{"formula": "RbZnAlBr6", "sg": "P312", "xc": "r2SCAN", "remark": "doubtful", "reciprocal of the direction-averaged inverse hole effective mass [m₀]": 1.557}
{"formula": "InB3N4", "sg": "Cm", "xc": "PBEsol", "remark": "doubtful", "reciprocal of the direction-averaged inverse hole effective mass [m₀]": 0.927}
{"formula": "cesium titanium oxide (Cs2Ti2O5)", "sg": "C2/m", "xc": "WC", "remark": "doubtful", "reciprocal of the direction-averaged inverse hole effective mass [m₀]": 4.022}
{"formula": "NaPS2", "sg": "R3m", "xc": "PBEsol", "reciprocal of the direction-averaged inverse hole effective mass [m₀]": 0.658}